pristine Ir(111), O atom (bonded to C and Si, and to Ir of the surface; one of 2 alike) of intact adsorbed Si(OEt)4, at a coverage of 0.98/nm² by r2SCAN+rVV10 → interatomic distance between bonded O and C atoms 1.46 Å, interatomic distance between bonded O and Si atoms 1.65 Å, distance from adsorbate O to the bonded surface Ir atom 2.40 Å, height relative to the topmost heavy atom of the surface before adsorption 2.4 Å
Ru(0001), with a quarter layer of O in hcp hollows (2×2), O atom (bonded to C, and to Ru of the surface) of intact adsorbed CF3COOH, coverage 0.99 per nm² by r2SCAN+rVV10 → interatomic distance between bonded O and C atoms 1.23 Å, distance from adsorbate O to the bonded surface Ru atom 2.15 Å, height relative to the topmost heavy atom of the surface before adsorption 0.9 Å